Within HSE06, trigonal NbWTiC3 in P3m1 is found to have a calculated bandgap energy of 0.00 eV.
Zr3ScAg4 in I4mm was studied in PBEsol, where its calculated bandgap energy equals 0.00 eV.
Within PBEsol+DMFT, orthorhombic AlTiHf2C4 in Pmmm is found to have a calculated bandgap energy of 0.00 eV.
AuSbSn in P4/nmm was studied in LDA, where its calculated bandgap energy equals 0.00 eV.
Within HSE06, BaCrNiAs2 in I-4m2 (remark: doubtful) is found to have a calculated bandgap energy of 0.00 eV.
tetragonal Al2Se5 in I4/m (uniaxially strained by -1% along [100]) was studied in evGW0@r2SCAN, where its calculated bandgap energy equals 2.71 eV.
When unstrained GaN (phase not stated) is measured, the band gap is 3.4 eV (direct, approximate). Within HSE06, rhombohedral gallium mononitride in R3m (+1.6% biaxial (0001) strain at constant perpendicular cell length) is found to have a calculated bandgap energy of 2.80 eV.
cubic NaKRbP in F-43m was studied in HSE06, where its calculated bandgap energy equals 1.54 eV.
Within HSE06, trigonal Rh2Ir in P-3m1 is found to have a calculated bandgap energy of 0.00 eV.
Within DD-r2SCANH, monoclinic BiLaO2Se in P2_1/m (uniaxially strained by -3% along [001]) is found to have a calculated bandgap energy of 3.51 eV.
When unstrained TaNO (P21/c) is measured, the band gap is 2.5 eV. tetragonal TaNO in I4_1md ((001) in-plane biaxial strain of -4.5%) was studied in LC-ωPBE, where its calculated bandgap energy equals 8.35 eV.
Within PBEsol+DMFT, tetragonal TiSiS4 in I4_1/amd is found to have a calculated bandgap energy of 1.11 eV.
cubic AlMnTe in F-43m was studied in HSE06 (remark: not the ground state), where its calculated bandgap energy equals 0.00 eV.
Experiment gives Ni3Al (Pm-3m) a band gap of 0 eV (Cu3Au type, a metal, no gap). Within HSE06, gamma′-trinickel aluminide is found to have a calculated bandgap energy of 0.00 eV.
monoclinic Al4N3P in Cm was studied in HISS, where its calculated bandgap energy equals 1.87 eV.
Within PBEsol+D3(BJ), cubic BiCuAg in F-43m is found to have a calculated bandgap energy of 0.00 eV.